Calculations on Cu$_2$ZnGeTe$_3$Se (No. 1) (ordering with P1 symmetry, 42% of pairs unlike) with HSE06 yield a calculated bandgap of 0.4 eV.
Calculations on In$_2$Ga$_3$P$_5$ (No. 8) with GFN1-xTB (tight binding) (remark: without LO-TO splitting) yield a highest-frequency Γ mode without LO–TO splitting of 361 cm-1.
Calculations on Fe5Ni6Ge (C2/m) with HSE12s yield a N(E) within ~0.4 eV of E$_F$ of 0.260 states/eV per atom, a spin polarization around the Fermi energy of -17.10 % and a largest single-site spin moment (m$_{max}$) of 3.527 Bohr magnetons.
With MACE-MPA-0 (machine-learned potential), we obtain for Co$_6$CuNi$_5$ (No. 71) a compression modulus of 212 GPa.